Calculated properties

Compound & Symmetry & System & Theory & Remark & Result & observed \\
\hline
c-boron nitride(110) surface & - & thickness t = 9.0 Å & HSE06@PBE & - & theoretical band gap 3.8 eV & bulk BN (cubic, F-43m): band gap 6.4 eV \\
InGaAlP3 & Cm & - & WC & doubtful & mean electron mass 0.36 electron masses & - \\
ordered MgAl₀.₇₅In₀.₂₅ & No. 166 & - & PBE & doubtful: it includes the strain energy of another functional's geometry & energy of mixing from MgAl and MgIn in the R-3m structure 21.03 meV/atom & - \\
Mg3SeTe2 & P63mc & - & vdW-DF2 & - & theoretical smallest direct gap 1.915 eV & - \\
diantimony tritelluride (Sb₂Te₃) & No. 62 & two-dimensional (2D) nanosheet, thickness 1 layer & PBE+D3(BJ) & - & ionization potential 4.8 eV & - \\
HfGe2SiO8 & Pm & - & PBEsol & - & hole mass (harmonic mean over directions) 1.514 m_e & - \\
ScYAlN3 & P3m1 & - & LDA & - & energy of formation -1.9 eV per atom & - \\
H₂CdO₂ & - & two-dimensional (2D) nanosheet & RPBE & - & ionization potential 4.0 eV & - \\
TiNbO₄ & - & (010) surface slab, ~10 Å slab cut parallel to the {110} planes of the tetragonal parent structure & r²SCAN & - & density of states within about 0.2 eV of the Fermi level 0.598 states/eV per atom & - \\
Nb₃Co₃Ni₅ & No. 8 & - & LDA & - & theoretical band gap 0.0 eV & - \\
Cd₂HgS₂Se & No. 156 & neutral interstitial H atom (Hᵢ), supercell size: 24 atoms, reference: pure elements & PET-MAD-S 1.6 (machine-learned potential) & - & defect formation energy 0.7 eV & - \\
Sn₂GeSiO₈ & No. 65 & Ga substitutional on Sn (GaSn), 1/4 substitution & PBE & - & lattice constant a 6.392 Å; lattice constant b 6.562 Å; lattice constant c 5.992 Å; mean distance from the doped site to its 6 nearest neighbours 2.008 Å; change in volume per atom -1.878 % & - \\